DFT results

Pd3V2S8 in Pbam
functional: DFT-r2SCAN
cell volume per atom: 19.3 Å³/atom

LuCoC2 in P4/nmm
functional: DFT-r2SCAN
enthalpy of formation: -0.31 eV/atom

La2IBr in P-6m2
functional: r2SCAN+rVV10
density ρ: 6.61 g/cc
cohesive energy per atom: 4.29 eV/atom

MgCdCl4 in R-3m
functional: optB86b-vdW
cell volume per atom: 23.6 Å³/atom

Mo2MnB4 in Immm
functional: r2SCAN, from the Fermi surface
⟨ω_p⟩: 3.38 eV

sulvanite Cu3NbSe4 in P-43m, temperature: 300
functional: DFT-PBEsol
κ_L in the highest-conductivity direction (BTE, PBEsol, 300 K): 6.01 W/(m K)
smallest principal value of the PBEsol BTE lattice thermal conductivity tensor at 300 K: 6.01 W/(m K)
PBEsol-BTE phonon thermal conductivity anisotropy factor (maximum/minimum) at T = 300 K: 1.00
κ_l,avg (300 K, isotopically pure, BTE, PBEsol): 6.11 W/(m K)
mean relative phonon linewidth at 300 K (BTE, PBEsol): 1.3 %
MFP above which phonons contribute half of κ_L at 300 K from the Boltzmann transport equation with PBEsol: 85.1 nm

LiZn2ScO4 in R-3m
functional: DFT-HSE06
cell volume per atom: 11.1 Å³/atom

Zr4TiNb5Al2 in Pm
functional: DFT-r2SCAN
density ρ: 6.62 g/cc
E_hull (compound itself excluded from the hull): 44 meV per atom
cohesive energy per atom: 5.72 eV/atom
N(E_F): 0.86 per eV per atom

Ba(N3)2 in C2/m
functional: DFT-HSE06
calculated band gap: 3.82 eV

Cu2SbS4 in P-3m1
functional: DFT-r2SCAN
E_hull (compound itself excluded from the hull): 32 meV per atom
N(E_F): 0.41 per eV per atom

MoAl3B8 in Fmmm
functional: a learned potential, Reuss's bound at 300 K, on a structure that the potential relaxed and DFT didn't
Reuss-averaged bulk modulus B_R at 300 K (ML potential): 209.3 GPa

BaTeO3 in Pna21
functional: DFT-r2SCAN
enthalpy of formation: -2.06 eV/atom

TiRuIrIn in P42/mmc
functional: isotropic Eliashberg theory in r2SCAN
r2SCAN superconducting transition temperature from isotropic Eliashberg theory: 0.0 K

InBi in P4/nmm
functional: r2SCAN+rVV10
density ρ: 8.82 g/cc
E_hull (compound itself excluded from the hull): 12 meV per atom
cohesive energy per atom: 2.62 eV/atom
N(E_F): 0.23 per eV per atom

MgZnO2 in F-43m
functional: r2SCAN+rVV10
total magnetic moment per atom: 0.00 μ_B/atom

Li2ZnSe2 in P3m1
functional: DD-r2SCANH with spin-orbit coupling
calculated band gap: 3.01 eV